r2SCAN+rVV10 run on Ge2Sn3ZnO6 (space group P4mm) finished: volume per atom = 15.7 Å^3/atom
hybrid DFT (HSE06) run on Ti2MnPt2CoAl2 (space group C2) (remark: not the ground state) finished: near-Fermi-level density of states (DOS, window half-width ≈ 0.4 eV) = 0.073 states/eV per atom, electron spin polarization in an energy window around E_F = 67.76 %, highest spin moment of any atom = 1.836 μ_B
PET-OMat-S (machine-learned potential) run on InLiS (space group R-3m) (remark: without LO-TO splitting) finished: highest optical phonon frequency at Γ = 698 cm⁻¹
PET-OMat-S (machine-learned potential) run on NbGa12 (space group Im-3) finished: longitudinal wave speed c_L in a polycrystal = 3.590 km/s, transverse acoustic velocity v_T in polycrystalline form = 1.575 km/s, Θ_D (elastic) = 202.1 K